When Br3Cl3MoRb (#8) is calculated with r2SCAN+U+rVV10 (remark: the magnetic order is undecided), the largest atomic moment is 0.86 μB, the magnetisation is 0.05 T and the lead of parallel spins over the best other order is 0.0 meV per magnetic atom.
We ran r2SCAN meta-GGA on CaNiO6Si2 (#15) and found that its shear modulus is 69 GPa and its Young's modulus is 176 GPa.
When a (101)-oriented Ag8Al4La surface (#139) is calculated with r2SCAN meta-GGA, the surface energy is 1.1 J/m².
We ran r2SCAN+U on O3ScV (#62) and found that its volume is 10 Å³ per atom.
When ordered AgIn0.5Ga0.5O2 (#12) is calculated with r2SCAN meta-GGA, the bulk modulus is 140 GPa.
We ran Boltzmann equation in r2SCAN+rVV10, with Zn's mass set to 112.4 on AgZn2GaTe4 (Cm) (temperature: 300, grain: 20, mass of: Zn, mass: 112.4) and found that its mean lattice thermal conductivity in grains of 20 nm at 300 K by the Boltzmann equation in r2SCAN, with one element's mass changed is 0.91 W/(m K).
We ran Boltzmann transport at a constant relaxation time (r2SCAN's bands fitted to HSE06's, with spin-orbit coupling) on Bi2SnTe4 (#166) (temperature: 600, bands: hse06) and found that its Seebeck coefficient without doping at 600 K is 95 μV/K.
We ran Boltzmann equation in r2SCAN+U on double perovskite MnNiO6Sc2 and found that its share of the lattice thermal conductivity that is tunnelling between modes at 300 K by the Boltzmann equation in r2SCAN+U is 15.00 % and its mean width of the phonons, as a share of their frequency, at 300 K by the Boltzmann equation in r2SCAN+U is 2.50 %.